Computed values

HfZr3Se8 (space group C2/m, no. 12), +2.4% uniaxial strain along [100]
functional: DFT (r2SCAN)
strain energy per atom: 2.612 meV per atom
σ_uniaxial (tensile > 0): 1.367 GPa

Ge7C (space group P-43m, no. 215), on the lattice of Si7C
functional: DFT-PBE
DOS near E_F (about ±0.2 eV): 0.063 states/eV per atom

GaAl2As3 (space group Imm2)
functional: WC
calculated E_g: 1.3 eV

InAlSb2 (space group Cm, no. 8), on the lattice of InGaSb2
functional: DFT (r2SCAN)
calculated E_g: 0.0 eV

HfZrN2 (space group P4/mmm, no. 123), P4/mmm order with 22% unlike pairs
functional: DFT-PBEsol
V/N: 12 Å³ per atom

GaAsP2, 2D sheet, +0.75% uniaxial strain along a shortest lattice vector
functional: HSE06@PBE
calculated E_g: 1.1 eV

Ga2BN2Sb (space group P3m1, no. 156)
functional: r2SCAN+rVV10
ρ_calc: 5.964 g cm⁻³
average nearest-neighbor distance ⟨d_NN⟩: 1.933 Å
lattice parameter a: 2.942 Å
c-axis lattice parameter: 11.14 Å
average of the 3 shortest interatomic distances from the B site: 1.755 Å

ScNbO4 (space group P21), on the lattice of AlNbO4
functional: DFT (r2SCAN)
average electron effective mass: 1.81 m_e